ferroelectric orthorhombic hafnium dioxide, complex of substitutional silicon on the hafnium site and substitutional titanium on the hafnium site, charge +1, spin 1/2, about C1 symmetry, nucleus: O with 1 Si at 1.83 Å and 2 Hf at 2.47 to 2.58 Å, with the most spin
functional: DD-PBE0 on HSE06 geometries
remark: a lower, rearranged state exists; the electron may be partly the host's own
isotropic ¹⁷O hyperfine constant A_iso: -47.6 MHz
anisotropic part b of the ¹⁷O hyperfine interaction (A∥ = a_iso + 2b): -113 MHz
¹⁷O NQCC: -11.2 MHz
net spin within the atom's Voronoi cell: 0.729 electrons

InF3(01-12), reaction In(tfac)2* + F* + Htfac(g) → In(tfac)3* + HF(g) (tfac = trifluoroacetylacetonate) at a top In atom (originally bonded to 6 F), 1.17 nm² cell
functional: RPBE//r²SCAN+rVV10
remark: not checked against measurements; a state may be metastable; crowded by its periodic images
reaction energy of ligand uptake: 2.39 eV

cubic scandium(III) oxide (Ia-3), interstitial silver atom
functional: r²SCAN
remark: the guest may have taken a host atom's site
Bader charge of the Ag atom in charge state -1: -0.38 e

interstitial O near a-SiO2 on a-InGaZnO4, model 2, 0.4 Å from interface 2 in a-SiO2, bonded to 2 O for q = +2 and to 1 Si + 2 Zn for q = -2
functional: HSE06
remark: one site in one model; includes a wider rearrangement of the stack; the defect moves or rebonds away from this site; not converged with the cell's size; this method missed its lab check
effective correlation energy U for defect charge q = -1: 0.25 eV

elementary step cyclo[C(CH(CH2)(CH3))CHCHC(CH3)CHCH]* + O* -> cyclo[C(C(CH2)(CH3))CHCHC(CH3)CHCH]* + OH* on the Ru(10-15) surface
functional: rev-vdW-DF2
remark: a lower path, on which other bonds change too, may exist
transition-state C–H bond length for the bond being broken: 1.42 angstrom
length of the forming H-O bond in the transition state: 1.36 angstrom
rigid-slab imaginary frequency at the first-order saddle point, given as a positive number: 1468 cm^-1
q_Bader(ads) at the TS: -1.31 e
E_ZPE(TS) − E_ZPE(IS): -0.22 eV

a C vacancy with 2 N in place of 2 Si beside it near the interface of SiO2 on the polar faces of 4H-SiC, 3.8 Å into the 4H-SiC from interface 1, the Si face, (0001), of 4H-SiC against SiO2
functional: HSE06
remark: one site in one model
total spin magnetisation in charge state +3: 1 Bohr magnetons
peak single-atom spin from Hirshfeld population analysis, on C, in the +3 charge state: 0.50 Bohr magnetons

the reaction SiBrCl* → SiBr* + Cl* on Si-terminated Mo5Si3(110)
functional: rev-vdW-DF2
transition-state Cl–Si bond length for the bond being broken: 3.03 angstrom
rigid-slab imaginary frequency at the first-order saddle point, given as a positive number: 79 cm^-1
q_Bader(ads) at the TS: -0.68 e
E_ZPE(TS) − E_ZPE(IS): -0.01 eV

bare Cu(111) surface, surface Cu atom (bonded to H and 9 Cu, and to Si of the adsorbate; 0.1 Å above the adsorbate-free surface's top heavy atom) beside reacted SiH2Br2 (split into BrH2Si (on Cu) and Br (on Cu)), at a coverage of 1.14/nm²
functional: r²SCAN ΔSCF on r²SCAN+rVV10 geometries
remark: its lab check passed, but had no case like this; other products may be lower
Cu 2p3/2 BE (vs. E_F, one-point calibration to experiment): 933.03 eV
binding energy offset of the copper 2p3/2 photoemission peak from the substrate's own peak: 0.23 eV
initial-state contribution to the Cu 2p3/2 core-level shift relative to the substrate peak: 0.28 eV
ΔBE_final(Cu 2p3/2) vs. substrate peak: -0.05 eV

Zn_Si defect 5.1 Å beneath the Si/Ti-terminated (0001) surface of Ti5Si3
functional: RPBE on rescaled rev-vdW-DF2 geometries
remark: the same calculation in rev-vdW-DF2 missed its lab check on pure metals
substitution energy E_sub (Zn on the Si site, elemental solid reference states): 1.78 eV

the reaction CHCHCCHCHC* → CHCCHCHC* + CH* on Pt(111)
functional: optB88-vdW//rev-vdW-DF2
remark: the same calculation in rev-vdW-DF2 missed its lab check
forward barrier E_a,fwd, referenced to the adsorbed reactant: 1.14 eV

unsaturated bond on a Si atom bonded to three N atoms, close to the interface of Si3N4 on the polar faces of Al0.25Ga0.75N, 1.0 Å into the amorphous Si3N4 from interface 2, the N face, (000-1), of Al0.25Ga0.75N against Si3N4, total charge 0, reaction: Si-H + H2O → Si-OH + H2
functional: r²SCAN + harmonic transition-state theory
remark: one path at one site in one model; only H's modes are counted; no tunnelling; not checked against measurements
forward-rate isotope ratio, H over D, at T = 125 °C: 4.5
forward-rate isotope ratio, H over D, at T = 400 °C: 2.6
k_H/k_D for the reverse reaction at 125 °C: 2.3
k_H/k_D for the reverse reaction at 400 °C: 2.1

atomic F adsorbed on Si-terminated tetragonal WSi2(112) precovered with 14.5 Si per nm², 1.24 nm² cell
functional: rev-vdW-DF2
remark: the surface itself rearranges; the search may have missed a lower arrangement of the layer
q_Bader(ads): -0.86 e
work function change upon adsorption, ΔΦ: 0.18 eV
maximum harmonic vibrational wavenumber of the adsorbate: 616 cm^-1

polar orthorhombic Hf0.75Zr0.25O2 (space group 29) with cation-site Ga at 12.5% and compensating O vacancies on 3.12% of the O sublattice, fully relaxed, single Hf21Zr7Ga4O62 SQS
functional: HSE06
remark: not checked against measurements; the polar phase is strongly distorted
calculated E_gap (counting any defect levels): 5.56 eV

gaseous Ti(NMe2)3(OSiH3)⁺, doublet, cation of: tris(dimethylamido)(siloxo)titanium
functional: ωB97X-D3(BJ)
maximum Hirshfeld spin population on a single dimethylamido ligand: 0.91
Hirshfeld spin population on the siloxo ligand: 0.00

one Pb atom on a free-standing 1H-WSe2 sheet missing one complete WSe_6 trigonal prism
functional: rev-vdW-DF2 on r²SCAN+rVV10 geometries
remark: the same calculation in r2SCAN+rVV10 missed its lab check; the empty opening is metastable
E_b at the lowest-energy site, relative to the free atom (positive = bound): 6.22 eV
energy of the lowest-energy site referenced to the adatom on the pristine sheet: -5.28 eV

gas-phase reaction Ir(Me-amd)(CO)2 + Si2H6 → Ir(Me-amd)(SiH3)2(CO)2, Me-amd: N,N'-dimethylacetamidinate
functional: PW6B95-D3(BJ)//ωB97X-D3(BJ)
remark: the same calculation in ωB97M-V missed its lab check on transition metals' reaction enthalpies
heat of reaction ΔH at 298 K: -91.3 kJ/mol